First-principles data

cubic Ba$_2$BiTaO$_6$ (Fm$\bar{3}$m), [001] axis strained uniaxially by -1.5% | DFT (PBE) | hole mass (harmonic mean over directions): 0.364 m_e | energy relative to the unstrained cell: 2.858 meV/atom | uniaxial stress, positive in tension: -3.639 GPa
AlB$_7$N$_8$ (Imm2) | PBE+D3(BJ) (remark: doubtful) | hole mass (harmonic mean over directions): 1.266 m_e
cubic BaTiO$_3$ (Pm$\bar{3}$m), [001], [110] shear strain component = +1.8% | MS2 (remark: doubtful) | hole mass (harmonic mean over directions): 1.163 m_e
CdZnS$_2$ (P3m1) | DFT (PBEsol) | hole mass (harmonic mean over directions): 0.381 m_e